ZrPtGe2 (#31), shear strain of +1.5% between the [010] and [100] directions by PBE → nearest-neighbor distance averaged over all atoms 2.599 Å, minimum first-shell distance around Ge 2.542 Å, distance from Ge to its farthest first-shell neighbor 3.274 Å
In2AlN3 (Cmc21), +3% biaxial strain in the (001) plane, other dimensions held by PBE → nearest-neighbor distance averaged over all atoms 2.081 Å, minimum first-shell distance around Al 1.937 Å, distance from Al to its farthest first-shell neighbor 2.027 Å